Calculated properties

trigonal TlZr3F13 in P-3m1 by r2SCAN+rVV10 => density 4.95 g/cm³, energy above competing phases 40 meV/atom, cohesive energy 5.69 eV/atom